Calculated properties

Pd2 Sb1 Zr1 [No. 194], Si_Sb defect, 1 in 8 by DFT-HSE06 → N(E) within ~0.4 eV of E_F 0.404 states/eV per atom